Calculations on gaseous GaCl2(OH2)⁺ (singlet, cation of: aquadichlorogallium) with ωB97X-D3(BJ) yield a Hirshfeld charge on the Ga atom of 0.71 e, a Hirshfeld charge on each Cl atom of -0.05 e and a Hirshfeld charge on the aqua ligand of 0.38 e. Calculations on the reaction C3H9OSi* + H* → C3H10OSi at a full inhibitor layer of (diethylamino)trimethylsilane (bound by SiMe3(NEt2) + H* → SiC3H9* + C4H11N; 2.7 per nm²) on amorphous Al2O3 with 7.2 OH per 100 Å² of surface (1.11 nm² cell) with r²SCAN+rVV10 (remark: one patch of a glass that a learned potential made; the slab has a lower form) yield a H-O distance at the transition state (a bond that the reaction forms) of 1.15 Å, a O-H distance at the transition state (a bond that the reaction breaks) of 1.28 Å, a O-Al distance at the transition state (a bond that the reaction breaks) of 1.91 Å, a lower bound on the transition state's imaginary frequency of 827 cm-1 and a zero-point correction to the activation barrier of -0.12 eV. With CCSD(T)//ωB97X-D3(BJ), we obtain for the gas-phase dissociative ionization e⁻ + nPrCOOH → CH3CH2CH2CO2⁺ (as loosely held pieces) + H + 2 e⁻ (parent molecule: butyric acid) a thermochemical threshold energy at 0 K of 11.01 eV. With r²SCAN+rVV10//rev-vdW-DF2, we obtain for the reaction SiClN(C(CH3)(NCH(CH3)2))(CH(CH3)2)* → SiN(C(CH3)(NCH(CH3)2))(CH(CH3)2)* + Cl* on Ni-terminated δ-Ni2Si(100) (axes b < a < c) (remark: not checked against measurements; the surface itself rearranges) a reaction energy (each species adsorbed separately) of -0.13 eV. Calculations on an O atom (bonded to 1 Ga and 2 Zn at 1.81 to 1.94 Å) in a-InGaZnO (In:Ga:Zn = 1:3:6) (defect-free, quenched sample 4) with r2SCAN (remark: such values missed their lab check; a learned potential made the glass) yield a quadrupole coupling C_Q of ¹⁷O of 4.03 MHz and a field-gradient asymmetry η of 0.68. With ωB97M-V/SMD//B3LYP-D4, we obtain for the aqueous cleavage of the Sn-O bond of Sn(OH)3-OIn(OH)2(H2O) (a cluster model of an oxide of In, Ga, Zn or Sn, such as IGZO or ITO) by water (3 further explicit waters, in pure water, hydrolysis) (remark: this method missed its lab check; includes the metal's uptake of water; the metal may hold too few waters; forms with a further bridge, which can be much lower, were left out) an electronic energy of the reactant complex relative to the separated reactants of -162.1 kJ/mol, an electronic energy of the transition state relative to the separated reactants (Sn-O breaks) of -112.6 kJ/mol and an electronic energy of the product complex relative to the separated reactants of -121.6 kJ/mol. Calculations on the reaction BF* → B* + F* on Ru(0001) with r²SCAN+rVV10//rev-vdW-DF2 (remark: not checked against measurements) yield a reaction energy (each species adsorbed separately) of 1.19 eV. Calculations on the gas-phase reaction SnH2Cl2 → SnHCl2 + H with ωB97M-V//PBE0-D3(BJ) yield a bond dissociation enthalpy at 298 K of 300.6 kJ/mol, a Gibbs energy of reaction at 298 K and 1 bar of 264 kJ/mol, a Gibbs energy of reaction at 500 K and 1 bar of 238 kJ/mol and a Gibbs energy of reaction at 700 K and 1 bar of 213 kJ/mol.